Simulation summary

crystal	system	method	remark	result
substitutional N on the O site near the interface of Al2O3 on Al0.25Ga0.75N(0001)	a-Al2O3 on Ga-face Al0.25Ga0.75N(0001), interface 1, 1.0 Å into the a-Al2O3, 2 Al + 1 Ga neighbours	HSE	one site in one model; includes a wider rearrangement of the stack; not converged with the cell's size; this method missed its lab check	transition level above valence band of Al0.25Ga0.75N (+2/0) 1.20 eV; transition level below conduction band of Al0.25Ga0.75N (+2/0) 2.51 eV; transition level above valence band of amorphous Al2O3 (+2/0) 1.51 eV; transition level below conduction band of amorphous Al2O3 (+2/0) 3.93 eV
V_N–H complex near the Si3N4/polar Al0.25Ga0.75N interface	1.4 Å from the N-face Al0.25Ga0.75N (000-1) interface (interface 2) into the amorphous Si3N4	r²SCAN	one site in one model; the passivant doesn't stay bonded at the defect; its depth differs with its charge; the same calculation in HSE06 missed its lab check	transition level above valence band of Al0.25Ga0.75N (+2/0) 2.24 eV
Al_Si defect near the interface of SiO2 with the polar faces of Al0.25Ga0.75N	depth 1.3 Å in a-SiO2 from interface 2 with the N face (000-1) of Al0.25Ga0.75N, site with 1 N and 3 O neighbours	TASK	one site in one model; one charge is only metastable; the same calculation in HSE06 missed its lab check	transition level above valence band of Al0.25Ga0.75N (0/-1) -0.09 eV